DFT results

Compound; Theory; Remark; d(ad–As), shortest, most stable site [Å]; Height above the topmost atom of the clean surface at the most stable adsorption site [Å]; Bader charge at the most stable site [e]; Absolute Hirshfeld spin moment of the adatom at its most stable site [μB]
a single Mn adatom on bare InAs(110); r2SCAN+rVV10; "a lower site may have been missed; the adatom is metastable, as it's lower once it enters or rearranges the surface"; 2.69; 0.13; 0.77; 4.59